Task: estimate the r²SCAN+rVV10 result for the reaction Si-N + H2O → Si-OH + H-N of one molecule with one Si-N bond in amorphous SiOCN with 11% H (modelled as Si40O40N18C10H14) (at one 1.76 Å bond picked as typical, with the attacked Si bonded to 2 O and 2 N, and the leaving N to 3 Si at angles of 119° and 124° to the bond) (remark: barely checked against measurements; the glass is a bond-switching model; probably about 0.2 eV too low, to judge by coupled cluster on molecules; includes a lasting rearrangement of the glass).
Answer: barrier height ΔE‡ relative to the infinitely separated molecule and glass 1.37 eV

Q: What does r²SCAN+rVV10 give for the reaction [C2H3O2]* + Hf(OtBu)4 → OtBu* + [C2H3O2]Hf(OtBu)3 (Hf(OtBu)4 = tetrakis(tert-butoxo)hafnium) at a full inhibitor layer of acetic acid (bound by AcOH + OH* → C2H3O2* + H2O; 3.4 per nm²), less one molecule per cell, on a-SiO2 with a surface OH coverage of 4.1 per nm² (1.45 nm² cell) (remark: not checked against measurements; one patch of a glass that a learned potential made; the slab has a lower form)?
A: The transition-state energy relative to the separated reactants is -0.27 eV, the activation energy Ea referenced to the adsorbed state is 0.86 eV, the ΔE, separated reactants → adsorbed products is -0.49 eV and the reaction energy from the separated reactants to the separated products is -0.57 eV.

Task: estimate the rev-vdW-DF2//r²SCAN+rVV10 result for the reaction [C2H2N3]H* + HfCl4 → [C2H2N3]HfCl3* + HCl at a full inhibitor layer of 1,2,4-triazole (bound by triazole → C2H3N3*; 3.8 per nm²) on bare ruthenium(0001) (1.57 nm² cell) (remark: not checked against measurements; from a constrained structure, not a true saddle; the true top may be higher).
Answer: transition-state energy relative to the separated reactants -0.57 eV and activation energy Ea referenced to the adsorbed state 1.59 eV

Task: estimate the rev-vdW-DF2 on r²SCAN+rVV10 geometries result for the reaction Si-CH3 + H2O → Si-OH + CH4 of one molecule with one Si-CH3 bond in organosilica glass (SiCOH) with Si:CH3 = 3:2 (model composition Si27C18O45H54) (at one 1.84 Å bond picked for a low product, with the attacked Si bonded to 3 O and 1 C, and the leaving C to 3 H and 1 Si at angles of 107°, 112° and 113° to the bond) (remark: barely checked against measurements; the glass is a bond-switching model; probably about 0.2 eV too low, to judge by coupled cluster on molecules).
Answer: barrier height ΔE‡ relative to the infinitely separated molecule and glass 1.92 eV and ΔE‡ relative to the molecule's lowest minimum beside the bond 2.06 eV

Task: estimate the PBE0-D3(BJ) on r²SCAN+rVV10 geometries result for the reaction Si-Si + H2O → Si-OH + H-Si of one molecule with one Si-Si bond in SiOₓ glass (x = 1.5, simulated as Si44O66) (lowest found in a search over such bonds) (remark: barely checked against measurements; the glass is a bond-switching model; probably about 0.2 eV too low, to judge by coupled cluster on molecules).
Answer: barrier height ΔE‡ relative to the infinitely separated molecule and glass 1.21 eV

Q: What does HSE06-D3(BJ)//r²SCAN+rVV10 give for the reaction O-[C6H11]* + MoCl5 → O-MoCl4* + [C6H11]Cl at a full inhibitor layer of 3-hexyne (bound by hexyne + H* → C6H11*; 2.7 per nm²) on a-TiO2 with a surface OH coverage of 4.1 per nm² (1.46 nm² cell) (remark: not checked against measurements; an unconfirmed saddle; one patch of a glass that a learned potential made)?
A: The transition-state energy relative to the separated reactants is 0.33 eV and the activation energy Ea referenced to the adsorbed state is 1.64 eV.

Q: What does rev-vdW-DF2//r²SCAN+rVV10 give for the reaction HCOOH → O2CH* + H* (by O-H scission) on a-Al2O3 with a surface OH coverage of 7.2 per nm² (1.11 nm² cell) (remark: r2SCAN+rVV10 missed its lab check on barriers; one patch of a glass that a learned potential made; the slab has a lower form)?
A: The transition-state energy relative to the separated reactants is -0.97 eV.

Q: What does optB88-vdW//r²SCAN+rVV10 give for the reaction SiMe3(NMe2) → C5H14NSi* + H* (by C-H scission; SiMe3(NMe2) = (dimethylamino)trimethylsilane) on clean (001) surface of C54-TiSi2 (1.57 nm² cell) (remark: r2SCAN+rVV10 missed its lab check on barriers; the slab has a lower form)?
A: The transition-state energy relative to the separated reactants is -0.24 eV.

Q: What does optB88-vdW//r²SCAN+rVV10 give for the reaction Hf(NMe2)4 → C8H23HfN4* + H* (by C-H scission; Hf(NMe2)4 = tetrakis(dimethylamido)hafnium) at a full inhibitor layer of benzenethiol (bound by PhSH → C6H5* + S* + ½ H2; 2.0 per nm²), less one molecule per cell, on bare W(110) (1.48 nm² cell) (remark: not checked against measurements)?
A: The transition-state energy relative to the separated reactants is -0.80 eV, the activation energy Ea referenced to the adsorbed state is 0.62 eV, the change in transition-state energy on inhibition, inhibited minus uninhibited, most favourable site on each surface is 2.13 eV and the ΔE, separated reactants → adsorbed products is -1.82 eV.

Q: What does HSE06-D3(BJ)//r²SCAN+rVV10 give for the reaction N-H* + Hf(NMe2)4 → N-Hf(NMe2)3* + HNMe2 (Hf(NMe2)4 = tetrakis(dimethylamido)hafnium) at a full inhibitor layer of HCOOH (bound by HCOOH + NH2* → CHO2* + NH3; 4.3 per nm²), less one molecule per cell, on a-Si3N4 surface bearing 4.3 NH2 groups and 4.3 NH groups per nm² (1.16 nm² cell) (remark: not checked against measurements; an unconfirmed saddle; its edge-sharing tetrahedra may be unusually reactive; one patch of a glass that a learned potential made; the slab has a lower form)?
A: The transition-state energy relative to the separated reactants is -0.34 eV, the activation energy Ea referenced to the adsorbed state is 0.78 eV and the change in transition-state energy on inhibition, inhibited minus uninhibited, most favourable site on each surface is 0.59 eV.

Q: What does r²SCAN+rVV10 give for the reaction C6H13S* + H2O → HexSH + OH* at a full inhibitor layer of hexanethiol (bound by HexSH → C6H13S* + ½ H2; 6.1 per nm²) on bare copper(111) (1.48 nm² cell) (remark: this method missed its lab check on layers' densities and losses; a higher saddle may lie on the way)?
A: The transition-state energy relative to the separated reactants is 1.18 eV and the largest barrier from any local minimum along the path is 0.85 eV.

Q: What does RPBE//r²SCAN+rVV10 give for the reaction N2(g) → N2* (addition to dangling bonds; one N atom bonds to each site) at two neighbouring atoms of a step's edge (bare Si and bare Si) on otherwise hydrogen-terminated 4H-SiC(000-1) surface with steps one bilayer high (2.62 nm² cell) (remark: r2SCAN+rVV10 missed its lab check on barriers; a spin crossing wasn't calculated; a structure isn't fully relaxed; its electronic state is in doubt)?
A: The transition-state energy relative to the separated reactants is 0.35 eV.